## Cr4SiSe8 (space group No. 216)
r²SCAN+U, quasi-harmonic to first order results
directionally averaged coefficient of linear thermal expansion αL at room temperature from r2SCAN+U: 11.1 ×10⁻⁶ K⁻¹
mean αL (r²SCAN+U, 300–1000 K): 11.7 ×10⁻⁶ K⁻¹
mode-averaged Gruneisen parameter ⟨γ⟩ at room temperature calculated with r²SCAN+U: 1.02
r2SCAN+U thermal pressure coefficient at room temperature: 1.77 MPa/K